DFT results

| crystal | space group | system | theory | remark | formation energy E<sub>f</sub> [eV] |
|---|---|---|---|---|---|
| HfZr<sub>3</sub>Se<sub>6</sub>Te<sub>2</sub> | P3m1 | neutral selenium self-interstitial, 36-atom cell, chemical potentials of the pure elements | HSE06+D3(BJ) | doubtful: it includes the strain energy of another functional's geometry | 1.27 |
| TiFeNiAl | F-43m | neutral Fe vacancy, 32-atom cell, from the pure elements | PET-OMat-S (machine-learned potential) | - | 0.74 |
| tantalum cobalt silicide (Ta<sub>4</sub>CoSi) | P4/mcc | neutral silicon vacancy, 24-atom cell, chemical potentials of the pure elements | HSE06 hybrid DFT | doubtful: it includes the strain energy of another functional's geometry | 3.97 |
| LiZrRhSn intermetallic | F-43m | neutral tin vacancy, 32-atom cell, chemical potentials of the pure elements | GGA-PBEsol | - | 4.98 |
| Ga<sub>3</sub>Al<sub>3</sub>NAs<sub>5</sub> | Pm | neutral gallium vacancy (site 3 of 3), 24-atom cell, chemical potentials of the pure elements | PET-OMAD-S (machine-learned potential) | - | 2.91 |
| Hf4TaC3N2 | Cm | neutral N-on-C antisite (next to 5 Hf and 1 Ta), 30-atom cell, from the pure elements | PET-OMat-S (machine-learned potential) | - | -1.32 |
| manganese sulfide (MnS<sub>2</sub>) | - | neutral sulfur vacancy in a sheet, in the manganese-rich limit, using a cell of 36 atoms | r2SCAN meta-GGA | - | 0.16 |
| Rb<sub>3</sub>OI | P6<sub>3</sub>/mmc | neutral iodine vacancy, 30-atom cell, chemical potentials of the pure elements | GGA-PBEsol | - | 3.62 |
| ruthenium palladium silicide (RuPdSi<sub>4</sub>) | R-3m | neutral ruthenium-on-palladium antisite, 24-atom cell, chemical potentials of the pure elements | OFR2 | doubtful: it includes the strain energy of another functional's geometry | 0.15 |
| Zn<sub>2</sub>PBr | P-4m2 | neutral phosphorus-on-zinc antisite, 32-atom cell, chemical potentials of the pure elements | GGA-PBEsol | - | 1.78 |
| Ti<sub>2</sub>PtAl<sub>3</sub> intermetallic | P6<sub>3</sub>/mmc | neutral titanium-on-aluminum antisite, 36-atom cell, chemical potentials of the pure elements | GGA-PBEsol | - | 0.65 |
| MgAu<sub>2</sub>ZnAl intermetallic | P3m1 | neutral aluminum-on-magnesium antisite, 30-atom cell, chemical potentials of the pure elements | r2SCAN-L | doubtful: it includes the strain energy of another functional's geometry | 0.50 |
| Ir2Rh3 | P-1 | neutral Ir vacancy (next to 5 Ir and 7 Rh), 30-atom cell, Rh-rich | HSE06 hybrid DFT | doubtful: it includes the strain energy of another functional's geometry | 2.00 |
| CaSn3Se4 | Cmmm | neutral Sn vacancy (site 2 of 2), 32-atom cell, from the pure elements | DFT-LDA | doubtful: it includes the strain energy of another functional's geometry | 1.60 |
| V<sub>8</sub>Rh intermetallic | I4/mmm | neutral rhodium-on-vanadium antisite (next to 8 V), in the rhodium-rich limit, using a cell of 27 atoms | rev-vdW-DF2 | doubtful: it includes the strain energy of another functional's geometry | -1.46 |
| ordered InAs<sub>0.875</sub>Sb<sub>0.125</sub> | I-42m | neutral antimony-on-arsenic antisite (site 2 of 3), 32-atom cell, chemical potentials of the pure elements | mBEEF | doubtful: it includes the strain energy of another functional's geometry | 0.45 |